Computed values

We ran LC-ωPBE-D3(BJ)/SMD//B3LYP-D4 on Sn-O bond breaking in Sn(CH₃)₂(OH)-OSn(OH)₂CH₃ by aqueous OH⁻, as a cluster model of a tin-oxo resist (microsolvated by 3 additional H2O, c(etchant) = 1 mol/L, bond hydrolysis) (remark: this method missed its lab check; no saddle was found, so a constrained structure stands in for it; includes the metal's uptake of water; the metal may hold too few waters; forms with a further bridge, which can be much lower, were left out) and found that its Gibbs energy of the activated complex for tin–oxygen bond rupture minus that of the isolated reactants at 25 °C is -9.1 kJ/mol.
We ran r2SCAN-D4/SMD//B3LYP-D4 on the aqueous oxidation of the Si-H bond of Si(SiH3)3-H (a cluster model of silicon) by HOCl (3 further explicit waters, etchant at 1 mol/L, one-step oxidation) (remark: this method missed its lab check) and found that its Gibbs energy of the transition state relative to the separated reactants (Si-O forms, H-O forms, Si-H breaks, O-Cl breaks and H transfer, 25 °C) is 84.2 kJ/mol.
When the aqueous oxidation of the Ge-H bond of Ge(GeH3)2(OH)-H (a cluster model of germanium) by HO2⁻ (3 further explicit waters, etchant at 1 mol/L, one-step oxidation) is calculated with ωB97M-V/C-PCM//B3LYP-D4 (remark: this method missed its lab check; probably too high, as this functional overestimates saddles with a long O-O bond), the TS free energy vs. isolated reactants (Ge-O and H-O made, Ge-H and O-O broken, with H transfer) at 25 °C is 109.0 kJ/mol.
We ran PBE0-D3(BJ)/SMD//B3LYP-D4 on the aqueous cleavage of the W-O bond of WO2(OH)-OWO2OH (a cluster model of WO3) by acid hydrolysis with H3O⁺ (1 further explicit water, etchant at 1 mol/L, hydrolysis) (remark: this method missed its lab check; in ωB97M-V/SMD it lies below a neighboring minimum, so is no barrier from that side; includes the metal's uptake of water; the metal may hold too few waters; with so few waters the separated reactants lie too high, so the etchant seems too reactive; forms with a further bridge, which can be much lower, were left out) and found that its Gibbs energy of the activated complex for tungsten–oxygen bond rupture minus that of the isolated reactants at 25 °C is 53.9 kJ/mol.